According to rev-vdW-DF2, the reaction N2H4* → NH2NH* + H* on Mo(321) precovered with 1.2 C6H6 per nm² (1.67 nm² cell) (remark: not checked against measurements) has a reaction energy with each species adsorbed separately of -1.17 eV.

According to RPBE//rev-vdW-DF2, surface decomposition of CH₃C(C)CH₂* to CH₃C(C)CH* + H* on the Si termination of Mo₅Si₃(110) (remark: not checked against measurements) has a reaction energy with each species adsorbed separately of 0.17 eV.